{"formula": "Pb2In3GaO8", "sg": "R-3m, no. 166", "xc": "SCAN", "remark": "doubtful: it includes the strain energy of another functional's geometry", "ΔH_mix relative to PbIn2O4 (Fd-3m) and PbGa2O4 (Fd-3m) [meV/atom]": -13.48}